crystal  system  theory  remark  result
atomic Cl adsorbed on bare Cu(111)  coverage 1.14 per nm²  rev-vdW-DF2  -  shortest bond from adsorbate Cl to surface Cu 2.38 Å
SiMe3Cl adsorbed on bare Cu2O(111)  coverage 0.81 per nm², intact  r2SCAN+rVV10  at best metastable, as a reacted form is lower in r2SCAN+rVV10  shortest bond from adsorbate Cl to surface Cu 2.21 Å; largest-magnitude change in Si-Cl bond length on adsorption (signed) 0.081 Å; largest-magnitude change in Si-C bond length on adsorption (signed) -0.013 Å